DFT results

| crystal | space group | system | functional | result |
|---|---|---|---|---|
| LiMnSbO4 | P4/nmm | transition: Néel | r²SCAN+U fit to orders, mean field | mean-field T_N from exchange constants fitted to magnetic orderings 346 K |
| MoNiP2 | P6_3/mmc | - | r²SCAN | rigidity modulus 116.8 GPa; Young's modulus 293 GPa |
| VMo3 | R-3m | no spin | r²SCAN | formation energy per atom -0.1 eV/atom |
| Rb3CuF5 | Immm | - | r²SCAN | formation energy per atom -2.6 eV/atom |
| Li3MnH5 | Cm | - | r²SCAN | net magnetic moment μ 0.0 μ_B/atom |
| TlSnF3 | P1 | - | r²SCAN+rVV10 | computed smallest direct band-gap energy Eg,dir 3.41 eV |
| MgNiGa2 | Cmcm | - | GGA-PBE | volume per atom 16 Å³/atom |
| NiAlO2 | P6_3/mmc | - | r²SCAN | formation energy per atom -2.2 eV/atom |
| GdAu | Pm-3m | - | r²SCAN | formation energy per atom -0.8 eV/atom |
| Hf4Os2Ir5Ge6 | I4/mmm | - | r²SCAN | net magnetic moment μ 0.0 μ_B/atom |
| KLiCrO4 | P6_3 | - | r²SCAN | calculated density 2.49 g/cc; E_compound − E_competing phases -2 meV/atom; cohesive energy (E_coh) 4.62 eV/atom |
| Rb2Ag2SiS4 | Fddd | - | r²SCAN+rVV10 | volume per atom 25 Å³/atom |
| Rb3NaO2 | Ibam | - | r²SCAN+rVV10 | bulk elastic modulus 30 GPa |
| α-VO(SO4) | - | - | r²SCAN+U+rVV10 | computed smallest direct band-gap energy Eg,dir 1.95 eV |
| Ra3PdSe5 | P2_1/m | - | HSE | computed bandgap energy 1.6 eV |
| Hf2Mn4Si3 | Amm2 | - | r²SCAN | formation energy per atom -0.5 eV/atom |